## thermal atomic layer deposition of rhodium on Rh(211) from RhCp(cod) followed by O3 and then H2, doses: 10 Pa for 2 s then 100 Pa for 10 s then 100 Pa for 10 s, with 5 s purges, cod: 1,5-cyclooctadiene
a mean-field microkinetic model on r²SCAN+rVV10//rev-vdW-DF2 (worse than guessing on published processes) results
remark: this model missed its lab check; every site acts as a step edge in the model; the precursor already loosens a ligand as it lands; the model has no sink for the precursor's carbon, so any that stays limits growth; saturation is unsure, as dense layers rebuild the surface; the slab's lower magnetic state isn't used; self-limited growth
net number of Rh atoms deposited per unit area per cycle at 300 °C: 1.6 atoms/nm²
net number of Rh atoms deposited per unit area per cycle at 400 °C: 1.5 atoms/nm²